DFT results

LAK on r2SCAN geometries gives an In atom (neighbours O at 2.06, 2.09, 2.11 and 2.17 Å; nearest metal Zn at 2.98 Å; 2.07 Å from the defect) at an O vacancy (charge +1; the missing O was bonded to 3 In and 1 Ga; nearest metals In at 2.1 Å, In at 2.2 Å, In at 2.3 Å, Ga at 2.3 Å and Ga at 3.3 Å) in amorphous InGaZnO4 (remark: not checked against measurements; a learned potential made the glass; it may ionize in a larger cell; the isotropic part lacks core polarization; this form is never the stable one in HSE06) a Fermi contact term for ¹¹⁵In of 805 MHz, an A_min(¹¹⁵In) (hyperfine principal value of smallest magnitude) of 767 MHz, a ¹¹⁵In hyperfine interaction along the principal axis of second-strongest coupling of 770 MHz and a largest-magnitude principal value of the ¹¹⁵In hyperfine tensor of 877 MHz.